Computed values

PET-OMat-S (machine-learned potential) run on TaNiSi2 (I4/mmm) finished: isotropic shear modulus μ (Hill approximation) = 39.32 GPa, polycrystalline Young's modulus (Hill) = 109.2 GPa, C11 = 211.9 GPa, C12 = 197.1 GPa, C13 = 97.05 GPa, C33 = 269.6 GPa
PBEsol run on NaLiTaNbO6 (R3) finished: harmonic mean of the directional hole effective masses = 2.327 m₀
AM05 run on Zr5HfCN5 (No. 156), under uniaxial strain of +3% in the [1-100] direction, other dimensions fixed finished: density of electronic states g(E) within roughly 0.4 eV on either side of the Fermi level = 0.298 states/eV per atom
PBE run on W2TeO9 (No. 65) finished: calculated band-gap energy = 0.6 eV
GFN1-xTB (tight binding) run on In8P7As (No. 8) finished: cell volume per atom = 27 Å3/atom
HSE06 run on Ge2VSbTe5 (P3m1), -1.6% biaxial strain in the (0001) plane finished: net magnetization = 0.2 μB per atom
SevenNet-l3i5 (machine-learned potential) run on ErZnPb (No. 216), -1.5% equibiaxial strain in (001) (remark: not the ground state) finished: strain energy per atom = 4.094 meV/atom, mean in-plane stress σ∥ (positive = tensile) = -1.838 GPa
LDA run on CoBi2GeO6 (No. 146), -1.5% equibiaxial strain in (0001) finished: density of electronic states g(E) within roughly 0.2 eV on either side of the Fermi level = 0.630 states/eV per atom, spin polarization near the Fermi level = -99.05 %, maximum local spin moment = 2.472 μB, strain energy per atom = 5.463 meV/atom, mean in-plane stress σ∥ (positive = tensile) = -4.729 GPa
PW91 run on Sn2GeSi (No. 25) finished: ΔEf = 0.1 eV per atom
PBEsol run on L10 PtFe, under 1.5 GPa finished: lattice parameter a = 3.165 Å, c-axis lattice parameter = 2.691 Å, theoretical density = 15.46 g/cm^3, avg. NN distance rNN = 2.611 Å, shortest Fe nearest-neighbour distance = 2.611 Å, maximum first-shell Fe–neighbour separation r_max = 2.691 Å [experimental value: PtFe (tetragonal, P4/mmm) at ambient pressure: a = 2.72, c = 3.72 Å (primitive tetragonal cell, X-ray powder diffraction); PtFe (tetraferroplatinum, tetragonal, P4/mmm) at ambient pressure: density 15.16 g/cm³]
LAK run on NiAs-type AlAs (P63/mmc) finished: density of electronic states g(E) within roughly 0.2 eV on either side of the Fermi level = 0.123 states/eV per atom, relative energy vs. the sphalerite-type polymorph = 426.0 meV/atom
PBEsol run on IrPd2NiSi4 (No. 6) finished: density of electronic states g(E) within roughly 0.4 eV on either side of the Fermi level = 0.269 states/eV per atom
PBE+U run on Ca2Co2SiO7 (No. 113) finished: net magnetization = 0.0 μB per atom
r2SCAN run on Pt4GeSi3 (Cmc21) finished: lattice parameter a = 7.275 Å, unit-cell parameter b = 12.02 Å, c-axis lattice parameter = 5.653 Å, theoretical density = 12.60 g/cm^3, avg. NN distance rNN = 2.428 Å, shortest Pt nearest-neighbour distance = 2.411 Å
GW (G₀W₀@PBE) run on SiGe (No. 6), -3% strain applied along the [001] axis (remark: doubtful: the step to a band edge, which was taken from another method's bands, may not hold here) finished: calculated band-gap energy = 0.5 eV [experimental value: Si0.5Ge0.5 (alloy, amorphous): optical gap 1.45 eV (film, hydrogenated a-Si,Ge:H, about 50 at.% Ge, glow discharge, Tauc plot)]
PBE+U run on Ca5Ni2VO10 (No. 139) finished: cell volume per atom = 12 Å3/atom